Calculated properties

ωB97M-V//r2SCAN+rVV10 predicts that BCl<sub>3</sub> adsorbed on hydroxylated α-Al<sub>2</sub>O<sub>3</sub>(1-102), with 4.1 terminal OH and 4.1 bridging OH per nm² (associative (non-dissociative) adsorption at 0.82 nm⁻²) (remark: not checked against measurements) has an adsorption energy (negative if bound) of -1.96 eV. rev-vdW-DF2 gives MoO<sub>2</sub>F<sub>2</sub> adsorbed on the Mo(110) surface precovered with 3.6 × 10^14 C<sub>2</sub>H<sub>5</sub>/cm² (A = 1.12 nm²) (remark: this method missed its lab check on clean surfaces) an adsorption energy (negative if bound) of -3.91 eV.